{"compound": "α-cristobalite SiO2(101) surface with a single-silanol density of 4.9 nm⁻²", "system": "reaction Hf-O-H* + ZrCl4 → Hf-O-ZrCl3* + HCl (next cycle's ligand exchange; following O-H* + HfCl4 → O-HfCl3* + HCl and then O-HfCl3* + H2O → O-HfCl2(OH)* + HCl and then O-HfCl2(OH)* + H2O → O-HfCl(OH)2* + HCl and then O-HfCl(OH)2* + H2O → O-Hf(OH)3* + HCl; the grafted Hf is bonded to one O and one OH of the surface), 1.63 nm² slab cell", "method": "ωB97M-V//r2SCAN+rVV10", "remark": "r2SCAN+rVV10 missed its lab check on barriers; a lower path may exist", "E_a (relative to the adsorbed state) [eV]": 1.29, "overall energy barrier including desorption (largest rise from any state to a later one) [eV]": 1.49}
{"compound": "(2×1)-reconstructed Ge(100) surface with each dimer atom capped by a single F", "system": "etch step (*Ge)GeF3 + H2O(g) → *GeH + GeF3(OH)(g) (H2O breaking the last Ge-Ge back bond; once the site has reacted with 2 F2), periodic slab with a lateral area of 1.28 nm²", "method": "rev-vdW-DF2//r2SCAN+rVV10", "remark": "r2SCAN+rVV10 missed its lab check on barriers; a barrierless path may exist; a higher saddle may lie on the way; other bonds change too; the saddle covers only a later part of the step", "forward barrier from the adsorbed state [eV]": 1.46, "saddle-point energy relative to the separated-reactant asymptote [eV]": 0.58}
{"compound": "monoclinic HfO2(001) bearing 7.6 bridging OH per nm² (hydroxylated)", "system": "reaction O-H* + O-Sn(NMe2)3* → (O)2Sn(NMe2)2* + HNMe2 (later ligand exchange; following O-H* + Sn(NMe2)4 → O-Sn(NMe2)3* + HNMe2; the grafted Sn is bonded to two O and one OH of the surface), periodic cell with a 1.06 nm² cross section", "method": "RPBE//r2SCAN+rVV10", "remark": "r2SCAN+rVV10 missed its lab check on barriers", "energy barrier [eV]": 0.32, "ΔE‡_rev (adsorbed products → TS) [eV]": 1.02, "overall energy barrier including desorption (largest rise from any state to a subsequent one) [eV]": 0.32}
{"compound": "(2×1)-reconstructed Si(100) surface with each dimer atom capped by a single Cl", "system": "etch step Cl2(g) → Cl (on a further Si) + Cl (on a further Si and its neighbour Si), with the surface's Si-Si parted (the first reaction of Cl2 near the C-Si dimer bond of (*Si)2(*SiCl)CCl; C in place of the reacting Si atom), periodic slab with a lateral area of 1.18 nm²", "method": "RPBE//r2SCAN+rVV10", "remark": "r2SCAN+rVV10 missed its lab check on barriers; a higher saddle may lie on the way; a lower path may exist; another bond may react more easily", "forward barrier from the adsorbed state [eV]": 1.47, "saddle-point energy relative to the separated-reactant asymptote [eV]": 1.56, "reverse activation energy [eV]": 1.56, "overall forward barrier (maximum energy rise between any two states in reaction order) [eV]": 1.56}